Calculations on a free-standing 1.89 nm thick (001) film of Pt2Si (I4/mmm) (13 atomic layers, both faces Si-terminated, 300 K, current along [110]) with PBEsol on rescaled r2SCAN geometries (remark: not checked against measurements) yield a Sharvin conductance per unit width with E_F shifted by -0.2 eV of 10.8 G₀/nm, a Sharvin conductance per unit width with E_F shifted by -0.1 eV of 10.5 G₀/nm, a Sharvin conductance per unit width with E_F shifted by +0.1 eV of 10.4 G₀/nm and a Sharvin conductance per unit width with E_F shifted by +0.2 eV of 10.2 G₀/nm.
With PBEsol on rescaled r2SCAN geometries, we obtain for a suspended (0001)-oriented film, 2.2 nm in thickness, of hexagonal NbSi2 (P6222, No. 180) (10 atomic layers, 300 K, current along [10-10]) (remark: not checked against measurements) a conductance per unit width in the ballistic limit of 9.64 G₀/nm, a ballistic Landauer conductance per cross-sectional area G/A of 0.341 ×10¹⁵ S/m², a ratio of ballistic conductance per cross-sectional area to that of the bulk of 0.979 and a σ/σ_bulk (same constant τ) of 0.681.
With PBEsol on rescaled r2SCAN geometries, we obtain for a suspended (100)-oriented film, 0.75 nm in thickness, of cubic OsAl (Pm-3m, No. 221) (5 atomic layers, both faces Al-terminated, 300 K, current along [011]) (remark: not checked against measurements) a Sharvin conductance per unit width with E_F shifted by -0.2 eV of 7.32 G₀/nm, a Sharvin conductance per unit width with E_F shifted by -0.1 eV of 6.04 G₀/nm, a Sharvin conductance per unit width with E_F shifted by +0.1 eV of 4.95 G₀/nm and a Sharvin conductance per unit width with E_F shifted by +0.2 eV of 4.33 G₀/nm.
Calculations on a free-standing 0.44 nm thick (10-10) film of Pt2Al3 (P-3m1) (4 atomic layers, both faces Al-terminated, 300 K, current along [1-210]) with r²SCAN (remark: not checked against measurements; very sensitive to the Fermi level) yield a Sharvin conductance per unit width with E_F shifted by -0.2 eV of 1.54 G₀/nm, a Sharvin conductance per unit width with E_F shifted by -0.1 eV of 0.983 G₀/nm, a Sharvin conductance per unit width with E_F shifted by +0.1 eV of 4.06 G₀/nm and a Sharvin conductance per unit width with E_F shifted by +0.2 eV of 4.17 G₀/nm.
Calculations on a suspended (101)-oriented film, 1.88 nm in thickness, of tetragonal Os2Al3 (I4/mmm, No. 139) (31 atomic layers, both faces Al-terminated and cut 0.59 Å above the next Al layer, 300 K, current along [1-1-1]) with r²SCAN (remark: not checked against measurements; magnetic here, unlike the bulk, perhaps spuriously; functionals differ widely on its moments) yield a Sharvin conductance per unit width with E_F shifted by -0.2 eV of 6.02 G₀/nm, a Sharvin conductance per unit width with E_F shifted by -0.1 eV of 5.69 G₀/nm, a Sharvin conductance per unit width with E_F shifted by +0.1 eV of 4.45 G₀/nm and a Sharvin conductance per unit width with E_F shifted by +0.2 eV of 4.53 G₀/nm.
With r²SCAN, we obtain for a free-standing 3.96 nm thick (010) film of ZrSi2 (Cmcm) (26 atomic layers, both faces Si-terminated and cut 2.14 Å above the next Zr layer, 300 K, current along [100]) (remark: not checked against measurements) a Sharvin conductance per unit width with E_F shifted by -0.2 eV of 16.9 G₀/nm, a Sharvin conductance per unit width with E_F shifted by -0.1 eV of 16.4 G₀/nm, a Sharvin conductance per unit width with E_F shifted by +0.1 eV of 18.1 G₀/nm and a Sharvin conductance per unit width with E_F shifted by +0.2 eV of 20.1 G₀/nm.
Calculations on a free-standing 1.7 nm thick (110) film of AuAl2 (Fm-3m) (8 atomic layers, 300 K, current along [001]) with r²SCAN (remark: not checked against measurements) yield a conductance per unit width in the ballistic limit of 13.7 G₀/nm, a ballistic Landauer conductance per cross-sectional area G/A of 0.624 ×10¹⁵ S/m², a ratio of ballistic conductance per cross-sectional area to that of the bulk of 0.851 and a σ/σ_bulk (same constant τ) of 0.619.
Calculations on a suspended (010)-oriented film, 1.58 nm in thickness, of orthorhombic TiSi2 (Cmcm, No. 63) (11 atomic layers, both faces Si-terminated and cut 1.99 Å above the next Ti layer, 300 K, current along [001]) with PBEsol on rescaled r2SCAN geometries (remark: not checked against measurements) yield a Sharvin conductance per unit width with E_F shifted by -0.2 eV of 13.1 G₀/nm, a Sharvin conductance per unit width with E_F shifted by -0.1 eV of 12.4 G₀/nm, a Sharvin conductance per unit width with E_F shifted by +0.1 eV of 9.98 G₀/nm and a Sharvin conductance per unit width with E_F shifted by +0.2 eV of 10.5 G₀/nm.
With PBEsol on rescaled r2SCAN geometries, we obtain for a suspended (110)-oriented film, 0.62 nm in thickness, of cubic OsSi (Pm-3m, No. 221) (3 atomic layers, 300 K, current along [1-10]) (remark: not checked against measurements) a conductance per unit width in the ballistic limit of 6.60 G₀/nm, a ballistic Landauer conductance per cross-sectional area G/A of 0.820 ×10¹⁵ S/m², a ratio of ballistic conductance per cross-sectional area to that of the bulk of 1.74 and a σ/σ_bulk (same constant τ) of 1.09.
With r²SCAN, we obtain for a suspended (111)-oriented film, 1.69 nm in thickness, of cubic HfN (Fm-3m, No. 225) (13 atomic layers, both faces Hf-terminated, 300 K, current along [10-1]) (remark: not checked against measurements; magnetic here, unlike the bulk, perhaps spuriously; functionals differ widely on its moments) a Sharvin conductance per unit width with E_F shifted by -0.2 eV of 12.7 G₀/nm, a Sharvin conductance per unit width with E_F shifted by -0.1 eV of 12.3 G₀/nm, a Sharvin conductance per unit width with E_F shifted by +0.1 eV of 14.5 G₀/nm and a Sharvin conductance per unit width with E_F shifted by +0.2 eV of 15.1 G₀/nm.
With r²SCAN, we obtain for a suspended (111)-oriented film, 3.1 nm in thickness, of cubic Cu (Fm-3m, No. 225) (15 atomic layers, with 9 O atoms/nm² adsorbed in an ordered layer on the top face, 300 K, current along [1-21]) (remark: not checked against measurements; magnetic here, unlike the bulk, perhaps spuriously; functionals differ widely on its moments) a conductance per unit width in the ballistic limit of 37.3 G₀/nm, a ballistic Landauer conductance per cross-sectional area G/A of 0.934 ×10¹⁵ S/m², a ratio of ballistic conductance per cross-sectional area to that of the bulk of 0.828, a σ/σ_bulk (same constant τ) of 0.661, a majority-spin fraction of the ballistic conductance of 51 % and a ballistic conductance normalized to the clean-film value in the same crystallographic direction of 0.860.
With PBEsol + non-self-consistent spin-orbit coupling on rescaled r2SCAN geometries, we obtain for a suspended (111)-oriented film, 0.64 nm in thickness, of cubic Nb3Al (Pm-3n, No. 223) (9 atomic layers, both faces Al-terminated, 300 K, current along [1-21]) (remark: not checked against measurements) a Sharvin conductance per unit width with E_F shifted by -0.2 eV of 3.51 G₀/nm, a Sharvin conductance per unit width with E_F shifted by -0.1 eV of 3.41 G₀/nm, a Sharvin conductance per unit width with E_F shifted by +0.1 eV of 2.49 G₀/nm and a Sharvin conductance per unit width with E_F shifted by +0.2 eV of 2.06 G₀/nm.
Calculations on a suspended (101)-oriented film, 0.36 nm in thickness, of tetragonal Ru2Al3 (I4/mmm, No. 139) (6 atomic layers, both faces Al-terminated and cut 0.58 Å above the next Al layer, 300 K, current along [010]) with RPBE on rescaled r2SCAN geometries (remark: not checked against measurements; partly reconstructed from the ideal cut) yield a Sharvin conductance per unit width with E_F shifted by -0.2 eV of 3.47 G₀/nm, a Sharvin conductance per unit width with E_F shifted by -0.1 eV of 3.25 G₀/nm, a Sharvin conductance per unit width with E_F shifted by +0.1 eV of 2.70 G₀/nm and a Sharvin conductance per unit width with E_F shifted by +0.2 eV of 2.59 G₀/nm.
Calculations on a suspended (100)-oriented film, 1.18 nm in thickness, of cubic Mo3Al (Pm-3n, No. 223) (9 atomic layers, both faces Al/Mo-terminated, 300 K, current along the more conductive in-plane <100> axis) with RPBE on rescaled r2SCAN geometries (remark: not checked against measurements) yield a Sharvin conductance per unit width with E_F shifted by -0.2 eV of 10.5 G₀/nm, a Sharvin conductance per unit width with E_F shifted by -0.1 eV of 11.9 G₀/nm, a Sharvin conductance per unit width with E_F shifted by +0.1 eV of 12.1 G₀/nm and a Sharvin conductance per unit width with E_F shifted by +0.2 eV of 11.8 G₀/nm.
Calculations on a free-standing 1.09 nm thick (0001) film of TaSi2 (P6222) (5 atomic layers, 300 K, current along [11-20]) with PBEsol on rescaled r2SCAN geometries (remark: not checked against measurements) yield a conductance per unit width in the ballistic limit of 9.37 G₀/nm, a ballistic Landauer conductance per cross-sectional area G/A of 0.666 ×10¹⁵ S/m², a ratio of ballistic conductance per cross-sectional area to that of the bulk of 1.78 and a σ/σ_bulk (same constant τ) of 1.50.
With r²SCAN, we obtain for a free-standing 0.7 nm thick (01-11) film of Ta2N (P-3m1) (9 atomic layers, both faces Ta-terminated and cut 0.18 Å above the next N layer, 300 K, current along [2-1-10]) (remark: not checked against measurements) a Sharvin conductance per unit width with E_F shifted by -0.2 eV of 3.62 G₀/nm, a Sharvin conductance per unit width with E_F shifted by -0.1 eV of 4.25 G₀/nm, a Sharvin conductance per unit width with E_F shifted by +0.1 eV of 3.84 G₀/nm and a Sharvin conductance per unit width with E_F shifted by +0.2 eV of 3.75 G₀/nm.
Calculations on a suspended (100)-oriented film, 0.8 nm in thickness, of tetragonal CuAl2 (I4/mcm, No. 140) (8 atomic layers, both faces Al-terminated and cut 1.09 Å above the next Al layer, with 3.5 H atoms/nm² adsorbed in an ordered layer on the top face, 300 K, current along [001]) with r²SCAN (remark: not checked against measurements) yield a conductance per unit width in the ballistic limit of 7.50 G₀/nm, a ballistic Landauer conductance per cross-sectional area G/A of 0.727 ×10¹⁵ S/m², a ratio of ballistic conductance per cross-sectional area to that of the bulk of 0.652, a σ/σ_bulk (same constant τ) of 0.490 and a ballistic conductance normalized to the clean-film value in the same crystallographic direction of 0.888.
Calculations on a suspended (101)-oriented film, 2.96 nm in thickness, of tetragonal Al3Hf (I4/mmm, No. 139) (D022 structure, 33 atomic layers, both faces Al-terminated and cut 0.90 Å above the next Al layer, 300 K, current along [1-1-1]) with RPBE on rescaled r2SCAN geometries (remark: not checked against measurements; partly reconstructed from the ideal cut) yield a conductance per unit width in the ballistic limit of 14.9 G₀/nm, a ballistic Landauer conductance per cross-sectional area G/A of 0.385 ×10¹⁵ S/m², a ratio of ballistic conductance per cross-sectional area to that of the bulk of 0.812 and a σ/σ_bulk (same constant τ) of 0.669.
With PBEsol on rescaled r2SCAN geometries, we obtain for a free-standing 0.76 nm thick (10-10) film of Ti (P63/mmc) (6 atomic layers, both faces Ti-terminated and cut 0.85 Å above the next layer, 300 K, current along [0001]) (remark: not checked against measurements; a lower magnetic state may have been missed; the relaxation wasn't fully converged; functionals differ widely on its moments) a conductance per unit width in the ballistic limit of 7.32 G₀/nm, a ballistic Landauer conductance per cross-sectional area G/A of 0.752 ×10¹⁵ S/m², a ratio of ballistic conductance per cross-sectional area to that of the bulk of 1.02, a σ/σ_bulk (same constant τ) of 0.685 and a majority-spin fraction of the ballistic conductance of 56 %.
With RPBE on rescaled r2SCAN geometries, we obtain for a free-standing 0.44 nm thick (10-10) film of Pd2Al3 (P-3m1) (4 atomic layers, both faces Al-terminated, 300 K, current along [0001]) (remark: not checked against measurements) a Sharvin conductance per unit width with E_F shifted by -0.2 eV of 1.18 G₀/nm, a Sharvin conductance per unit width with E_F shifted by -0.1 eV of 0.955 G₀/nm, a Sharvin conductance per unit width with E_F shifted by +0.1 eV of 1.74 G₀/nm and a Sharvin conductance per unit width with E_F shifted by +0.2 eV of 1.84 G₀/nm.
Calculations on a suspended (001)-oriented film, 0.57 nm in thickness, of tetragonal TaP (I41md, No. 109) (4 atomic layers, unlike faces with the top one Ta-terminated, with 9 F atoms/nm² adsorbed in an ordered layer on the top face, 300 K, current along the less conductive in-plane <100> axis) with RPBE on rescaled r2SCAN geometries (remark: not checked against measurements) yield a conductance per unit width in the ballistic limit of 2.45 G₀/nm, a ballistic Landauer conductance per cross-sectional area G/A of 0.331 ×10¹⁵ S/m², a ratio of ballistic conductance per cross-sectional area to that of the bulk of 6.56 and a σ/σ_bulk (same constant τ) of 3.45.
With PBEsol on rescaled r2SCAN geometries, we obtain for a free-standing 1.84 nm thick (001) film of PdSi (Pnma) (24 atomic layers, both faces Si-terminated and cut 0.73 Å above the next Pd layer, 300 K, current along [100]) (remark: not checked against measurements) a conductance per unit width in the ballistic limit of 10.2 G₀/nm, a ballistic Landauer conductance per cross-sectional area G/A of 0.433 ×10¹⁵ S/m², a ratio of ballistic conductance per cross-sectional area to that of the bulk of 0.716 and a σ/σ_bulk (same constant τ) of 0.575.
Calculations on a suspended (0001)-oriented film, 1.19 nm in thickness, of hexagonal Co (P63/mmc, No. 194) (6 atomic layers, with 9.6 N atoms/nm² adsorbed in an ordered layer on the top face, 300 K, current along [11-20]) with RPBE on rescaled PBEsol geometries (remark: not checked against measurements) yield a conductance per unit width in the ballistic limit of 13.5 G₀/nm, a ballistic Landauer conductance per cross-sectional area G/A of 0.857 ×10¹⁵ S/m², a ratio of ballistic conductance per cross-sectional area to that of the bulk of 0.804, a σ/σ_bulk (same constant τ) of 0.557 and a majority-spin fraction of the ballistic conductance of 42 %.
With r²SCAN, we obtain for a suspended (10-10)-oriented film, 1.12 nm in thickness, of hexagonal MoP (P-6m2, No. 187) (8 atomic layers, unlike faces with the top one P-terminated, with 9.7 O atoms/nm² adsorbed in an ordered layer on the top face, 300 K, current along [0001]) (remark: not checked against measurements) a Sharvin conductance per unit width with E_F shifted by -0.2 eV of 7.47 G₀/nm, a Sharvin conductance per unit width with E_F shifted by -0.1 eV of 6.92 G₀/nm, a Sharvin conductance per unit width with E_F shifted by +0.1 eV of 6.74 G₀/nm and a Sharvin conductance per unit width with E_F shifted by +0.2 eV of 6.59 G₀/nm.